First-principles data

CaHf2N3 (P-3m1) by r2SCAN, for the best-conducting or the mean polarisation → interband onset energy (interband ε₂ = 1, best-conducting or average polarisation) 0.61 eV, lowest plasmon energy for the electric field along the most conductive direction or averaged over directions 2.01 eV
KSrNi2H6 (Fm-3m) by r2SCAN, for the best-conducting or the mean polarisation → interband onset energy (interband ε₂ = 1, best-conducting or average polarisation) 0.33 eV, lowest plasmon energy for the electric field along the most conductive direction or averaged over directions 1.07 eV
CaLaAg₂O₄ (P4/mmm) by r2SCAN, for the best-conducting or the mean polarisation → interband onset energy (interband ε₂ = 1, best-conducting or average polarisation) 2.67 eV, lowest plasmon energy for the electric field along the most conductive direction or averaged over directions 1.91 eV
InSnO₂ (I4mm) by r2SCAN, for the best-conducting or the mean polarisation → interband onset energy (interband ε₂ = 1, best-conducting or average polarisation) 0.91 eV, lowest plasmon energy for the electric field along the most conductive direction or averaged over directions 1.87 eV
C₁₇H₅₀Br (P1) by r2SCAN, for the best-conducting or the mean polarisation → interband onset energy (interband ε₂ = 1, best-conducting or average polarisation) 0.43 eV
Y4N3S (R-3m) by r2SCAN+rVV10, for the best-conducting or the mean polarisation → interband onset energy (interband ε₂ = 1, best-conducting or average polarisation) 0.36 eV, lowest plasmon energy for the electric field along the most conductive direction or averaged over directions 1.70 eV
Ge2TeCl3 (P3m1) by r2SCAN+rVV10, for the best-conducting or the mean polarisation → interband onset energy (interband ε₂ = 1, best-conducting or average polarisation) 0.64 eV
YSc2O4 (Cmcm) by r2SCAN, for the best-conducting or the mean polarisation → interband onset energy (interband ε₂ = 1, best-conducting or average polarisation) 0.49 eV, lowest plasmon energy for the electric field along the most conductive direction or averaged over directions 2.25 eV